ωB97M-V//ωB97X-D3(BJ) predicts that gaseous TaCl3(OiPr)⁻ (anion of: trichloro(isopropoxo)tantalum) (remark: spin-contaminated) has a ground-state multiplicity of 1.

HSE06 on r²SCAN geometries predicts that a Zn atom (bonded to 4 O; 3.55 Å from the defect) at an O vacancy holding one H (charge -1; as H on metal; the missing O was bonded to 2 Ga and 1 Zn; nearest metals Ga at 1.9 Å, Zn at 2.1 Å, Ga at 2.7 Å, Ga at 3.1 Å and Zn at 3.4 Å) in InGaZnO4 with an amorphous structure (remark: such values missed their lab check; a learned potential made the glass; it may ionize in a larger cell; metals trap two of the electrons, and in HSE06 such forms are almost never as stable as charge +1) has a C_Q(⁶⁷Zn) of 32.3 MHz.

r²SCAN-D4//ωB97X-D3(BJ) predicts that Te(CF3)⁻ formation through loss of neutral CF3 in DEA to gaseous Te(CF3)2 (remark: not checked against measurements) has a thermochemical threshold at 0 K of -0.52 eV.

r²SCAN+rVV10 predicts that the etch step (*Si)2SiCl2 + HCl(g) → (*Si)SiCl3 + *SiH (HCl breaking the Si-Si back bond; once the site has reacted with 1 HCl) on Si(111) with one H on each top Si atom (1.15 nm^2 surface supercell) has a silicon-chlorine distance in the transition-state geometry, for the bond that forms of 2.87 angstrom, a silicon-hydrogen distance in the transition-state geometry, for the bond that forms of 1.82 angstrom, an interatomic Cl-H distance in the activated complex (bond cleaved by the reaction) of 1.79 angstrom, a Si-Si interatomic distance at the saddle point, a bond the reaction breaks of 2.80 angstrom and a lower bound on the barrier's imaginary frequency along the reaction coordinate at the transition state of 733 cm^-1.

ωB97X-D3(BJ) predicts that gaseous ZnMe(SH)⁻ (doublet, anion of: methyl(sulfanyl)zinc) has a vibrational zero-point energy of 1.168 eV, a lowest harmonic vibrational wavenumber of 27 cm^-1 and a max. harmonic vib. freq. of 3110 cm^-1.

r²SCAN+rVV10 gives the ligand transfer Cl* + Zn(C2H5)2 → C2H5* + ZnCl(C2H5), which hands C2H5 to a top Ni atom (originally bonded to 5 Cl) on NiCl2(10-14) (1.44 nm^2 surface supercell) (remark: its electronic state is in doubt; the saddle may be that of another motion) a carbon-nickel distance in the transition-state geometry, for the bond that forms of 1.95 angstrom, a zinc-chlorine distance in the transition-state geometry, for the bond that forms of 2.11 angstrom, an interatomic Zn-C distance in the activated complex (bond cleaved by the reaction) of 5.17 angstrom, a Cl-Ni distance at the transition state, a bond that the reaction breaks, shorter of two of 3.63 angstrom, a Cl–Ni distance at the saddle point, longer of two bonds broken by the reaction of 4.48 angstrom and a lower bound on the barrier's imaginary frequency along the reaction coordinate at the transition state of 26 cm^-1.

DFT (r2SCAN) gives Gd on Ga's site in zinc-blende GaAs in F-43m (neutral) a d_Gd–As (4 nearest As) of 2.73 angstrom and a k_stretch(Gd–As) for the 4 nearest As atoms of 7.4 eV/Å².

scalar-relativistic CCSD(T) predicts that an isolated system of one neutral nickel atom and one neutral thallium atom (CM-frame energies, classical scattering off the repulsive wall of the lowest electronic state found) (remark: not checked against measurements; less sure, as one determinant describes the pair poorly) has a momentum-transport cross section for collisions at 100 eV of 4.70 Å² and a momentum-transport cross section for collisions at 300 eV of 3.00 Å².

r²SCAN+rVV10 predicts that the reaction Ru(dmbd)(CO)3 → Ru(dmbd)(CO)2* + CO* (Ru(dmbd)(CO)3 = tricarbonyl(2,3-dimethylbutadiene)ruthenium) at a full inhibitor layer of pyridine (bound by pyridine → C5H4N* + ½ H2; 4.5 per nm²), less one molecule per cell, on clean (100) surface of TiN (simulation cell cross-section 1.78 nm²) (remark: not checked against measurements) has an E_TS − E(separated reactants) of 1.05 eV, a transition-state destabilization by the inhibitor (positive if raised), inhibited minus uninhibited surface at their respective best sites of 2.04 eV and a final-state energy with products adsorbed, relative to reactants at infinite separation of 0.14 eV.

RPBE ΔSCF on r²SCAN+rVV10 geometries predicts that a surface Al atom (bonded to 6 Ni and 2 Al, and to N of the adsorbate; 0.2 Å above the adsorbate-free surface's top heavy atom) beside intact adsorbed MeNH2 on bare NiAl (110) substrate (areal coverage of 1.08 per square nanometer) (remark: its lab check passed, but had no case like this) has an Al 2p3/2 chemical shift referenced to the substrate's own Al 2p3/2 line of 0.31 eV.

PBEsol on r²SCAN geometries gives Cu migration by the vacancy mechanism in W in Im-3m (on W's site, paired with a vacancy of W) (remark: not checked against measurements) an E_m (3D) of 1.79 eV, a highest saddle-point energy for solute jumps, relative to the most stable solute–vacancy pair of 0.46 eV and a binding energy of the solute–vacancy pair (positive values mean binding) of 0.22 eV.

PBEsol on HSE06 geometries gives a scandium-on-hafnium substitution (ScHf) in m-HfO2 (charge 0, spin 1/2, about C1 symmetry, nucleus: Hf with 7 O at 2.03 to 2.21 Å, 2.14 Å from the atom with the most spin) (remark: a lower, rearranged state exists; the isotropic part lacks core polarization) a Hf-177 isotropic HFCC of -13.1 MHz and a dipolar ¹⁷⁷Hf hyperfine coupling constant T (A∥ = a_iso + 2T) of -0.40 MHz.

a collision-limit estimate on CCSD(T)//PBE0-D3(BJ) gives the gas-phase reaction MnCp(CO)2(PF3) → MnCp(CO)(PF3) + CO (remark: not checked against measurements; a ground state's spin is unsure) an upper-limit estimate of log10(k_∞ / s⁻¹) at T = 200 °C of -7.0, an upper-limit estimate of log10(k_∞ / s⁻¹) at T = 300 °C of -2.5 and an upper-limit estimate of log10(k_∞ / s⁻¹) at T = 400 °C of 0.8.

r²SCAN-D4//ωB97X-D3(BJ) predicts that the gas-phase ion-pair formation e⁻ + MoO2(OMe) → MoO2⁻ + OCH3⁺ (rearranged) + e⁻ (remark: not checked against measurements) has a thermochemical threshold at 0 K of 9.82 eV.

PBE0-D3(BJ)//ωB97X-D3(BJ) gives the gas-phase DEA reaction BiOF + e⁻ → BiO⁻ + F (remark: not checked against measurements) a thermochemical threshold at 0 K of 2.49 eV.

hybrid DFT (HSE06) predicts that a regular Si atom (as a self-trapping site) near the interface of HfO2/SiO2 on Si0.75Ge0.25(001) strained to Si (0.9 Å into the amorphous SiO2 from interface 3, the second interface of SiO2 with HfO2, at a site bonded to 4 O) (remark: one site in one model) has an integrated spin density in charge state 0 of 0.00 Bohr magnetons.